Computed values

| Crystal | Symmetry | Theory | Energy of formation [eV per atom] |
|---|---|---|---|
| MnGeF4 | R-3m | rVV10 | -2.25 |